RPBE ΔSCF on r2SCAN+rVV10 geometries predicts that a surface Ti atom (bonded to 5 N, and to Cl of the adsorbate; level with the adsorbate-free surface's top heavy atom; one of 2 alike) beside intact adsorbed SOCl2 on pristine TiN (100) facet (adsorption density 0.86 nm⁻²) (remark: its lab check passed, but had no case like this; partly dissociated, with a bond stretched by over 18%; its calibration, in a metal, may not carry over; at best metastable, as a reacted form is lower) has an E_B(Ti 2p3/2) (E_F = 0, calibrated to one experimental line) of 454.99 eV.
PBEsol ΔSCF on r2SCAN+rVV10 geometries gives a surface Ti atom (bonded to 5 O, and to Cl of the adsorbate; 0.8 Å below the adsorbate-free surface's top heavy atom) beside intact adsorbed SiMe3Cl on bare anatase-phase TiO2 (101) substrate (adsorption density 0.86 nm⁻²) (remark: its lab check passed, but had no case like this; its calibration, in a metal, may not carry over; at best metastable, as a reacted form is lower; less sure for a transition metal in a compound) a Ti 2p3/2 binding energy (referenced to the vacuum level of the adsorbate-free surface, calibrated to one measured line) of 462.92 eV.
RPBE ΔSCF on r2SCAN+rVV10 geometries predicts that a surface Ti atom (bonded to 9 Ti, and to 2 N of the adsorbate; 0.2 Å above the adsorbate-free surface's top heavy atom) beside the adsorbed product of the step N2H4 → NHNH2* + H* (N2H4 dissociates at a bond to H) on bare Ti(0001) (coverage 0.84 per nm²) (remark: its lab check passed, but had no case like this; the product may have lower forms) has an E_B(Ti 2p3/2) (E_F = 0, calibrated to one experimental line) of 453.84 eV and a titanium 2p3/2 core-electron binding energy shift (ΔCEBE) from the same level in the substrate of 0.11 eV.
RPBE ΔSCF on r2SCAN+rVV10 geometries gives a Ti atom (in C6H18N3Ti; bonded to 3 N and H, and to 2 Si of the surface) of reacted TiCp(NMe2)3 (split into C6H18N3Ti (on Si and Ti) and C5H5 (on Ti)) on bare C54-TiSi2(001) (coverage 0.64 per nm²) (remark: its lab check passed, but had no case like this; the thin slab distorts; the surface is metastable, as it has a lower form; its calibration, in a metal, may not carry over; other products may be lower; less sure for a transition metal in a compound) an E_B(Ti 2p3/2) (E_F = 0, calibrated to one experimental line) of 454.46 eV.
r2SCAN ΔSCF on r2SCAN+rVV10 geometries predicts that a Ti atom (bonded to 4 Cl, and to 2 N of the surface) of intact adsorbed TiCl4 on pristine GaN (10-10) facet (adsorption density 1.01 nm⁻²) (remark: its lab check passed, but had no case like this; partly dissociated, with a bond stretched by over 18%; its calibration, in a metal, may not carry over; less sure, as electrons probably drifted into a level that the hole pulls down; less sure for a transition metal in a compound) has a Ti 2p3/2 binding energy (referenced to the vacuum level of the adsorbate-free surface, calibrated to one measured line) of 461.98 eV.
HSE06 ΔSCF on r2SCAN+rVV10 geometries predicts that a Ti atom (bonded to 4 Cl, and to O and F of the surface) of intact adsorbed TiCl4 on amorphous HfO2 with 6.7 F per nm² (coverage 0.84 per nm²) (remark: its lab check passed, but had no case like this; one small patch, and a learned potential made the glass; the surface is metastable, as it has a lower form; its calibration, in a metal, may not carry over; a bond of the surface opens; less sure, as electrons probably drifted into a level that the hole pulls down; less sure for a transition metal in a compound) has a Ti 2p3/2 binding energy (referenced to the vacuum level of the adsorbate-free surface, calibrated to one measured line) of 463.76 eV.
r2SCAN ΔSCF on r2SCAN+rVV10 geometries gives a Ti atom (in C6H18N3Ti; bonded to 3 N, and to O of the surface) of the adsorbed product of the step O-H* + Ti(NMe2)4 → O-Ti(NMe2)3* + HNMe2 on 4H-SiC(0001) surface whose top silicon atoms each carry one chemisorbed OH (adsorption density 1.02 nm⁻²) (remark: its lab check passed, but had no case like this; an idealized termination; its calibration, in a metal, may not carry over; the product may have lower forms; less sure for a transition metal in a compound) a Ti 2p3/2 binding energy (referenced to the vacuum level of the adsorbate-free surface, calibrated to one measured line) of 461.25 eV.
r2SCAN ΔSCF on r2SCAN+rVV10 geometries gives a Ti atom (in C6H18N3Ti; bonded to 3 N, and to Ge of the surface) of the adsorbed product of the step Ge-H* + Ti(NMe2)4 → Ge-Ti(NMe2)3* + HNMe2 on H-terminated Ge(100)-(2×1) (one H per dimer atom) (adsorption density 0.78 nm⁻²) (remark: its lab check passed, but had no case like this; its calibration, in a metal, may not carry over; the product may have lower forms; less sure, as electrons probably drifted into a level that the hole pulls down; less sure for a transition metal in a compound) a Ti 2p3/2 binding energy (referenced to the vacuum level of the adsorbate-free surface, calibrated to one measured line) of 460.17 eV.
PBEsol ΔSCF on r2SCAN geometries gives a Ti atom (bonded to 5 N at 2.06 to 2.12 Å; 2.2 Å from the defect's centre; 2.1 Å into the electrode from the electrode's outer plane) at an N vacancy (4.2 Å into the electrode from the electrode's outer plane) in a stack of TiN(001)–monoclinic HfO2(010)–TiN(001) sandwich structure (remark: atoms' shifts narrowly missed their lab check; one small model of the interface; the stack has a lower, rebuilt form) a Ti 2p3/2 core-electron binding energy (CEBE) from the Fermi level, with one-line calibration to experiment of 455.14 eV, a Ti 2p XPS chemical shift from the mean line of the electrode interior in the defect-free stack of -0.38 eV, an initial-state (IS) core-level shift ΔE_IS of Ti 2p, with the mean binding energy inside the electrode of the defect-free system taken as zero of -0.45 eV and a Ti 2p CLS, final-state part (ref. electrode interior mean, no defect) of 0.07 eV.
RPBE ΔSCF on r2SCAN+rVV10 geometries gives a Ti atom (in I3Ti; bonded to 3 I, and to 4 Mo of the surface) of reacted TiI4 (split into I3Ti (on Mo) and I (on Mo)) on bare Mo(110) surface (adsorption density 0.89 nm⁻²) (remark: its lab check passed, but had no case like this; its calibration, in a metal, may not carry over; other products may be lower; less sure for a transition metal in a compound) an E_B(Ti 2p3/2) (E_F = 0, calibrated to one experimental line) of 453.73 eV.
PBEsol ΔSCF on r2SCAN geometries gives a Ti atom (bonded to 2 O at 1.97 to 2.16 Å, 2 N at 1.99 to 2.05 Å and 1 F at 2.22 Å; bonded to the added F; in the electrode's outer plane that the polarization points towards) at F on O's site (1.1 Å outside the electrode's outer plane that the polarization points towards) in a stack of orthorhombic Hf0.5Zr0.5O2 thin film between (111)-oriented TiN electrodes (remark: atoms' shifts narrowly missed their lab check; one small model of the interface; includes a wider rearrangement of the stack; atoms move off their sites; the stack's own moments are left out) a Ti 2p3/2 core-electron binding energy (CEBE) from the Fermi level, with one-line calibration to experiment of 455.11 eV, a Ti 2p XPS chemical shift from the mean line of the electrode interior in the defect-free stack of -0.46 eV, an initial-state (IS) core-level shift ΔE_IS of Ti 2p, with the mean binding energy inside the electrode of the defect-free system taken as zero of -0.41 eV and a Ti 2p CLS, final-state part (ref. electrode interior mean, no defect) of -0.05 eV.
LAK ΔSCF on r2SCAN geometries predicts that a Ti atom (bonded to 5 N at 2.06 to 2.15 Å and 1 O at 2.15 Å; bonded to the added O; 2.2 Å into the electrode from the electrode's outer plane) at interstitial O (2.3 Å into the electrode from the electrode's outer plane) in a stack of amorphous ZrO2 between TiN(001) electrodes with 5.2 more O per nm² (remark: atoms' shifts narrowly missed their lab check; one small model of the interface; includes a wider rearrangement of the stack; atoms move off their sites) has a Ti 2p3/2 core-electron binding energy (CEBE) from the Fermi level, with one-line calibration to experiment of 455.25 eV and a Ti 2p XPS chemical shift from the mean line of the electrode interior in the defect-free stack of 0.28 eV.
RPBE ΔSCF on r2SCAN+rVV10 geometries gives a Ti atom (bonded to 4 I, and to 4 Rh of the surface) of intact adsorbed TiI4 on bare Rh(111) (coverage 1.01 per nm²) (remark: its lab check passed, but had no case like this; partly dissociated, with a bond stretched by over 18%; its calibration, in a metal, may not carry over; at best metastable, as a reacted form is lower; less sure for a transition metal in a compound) an E_B(Ti 2p3/2) (E_F = 0, calibrated to one experimental line) of 454.43 eV.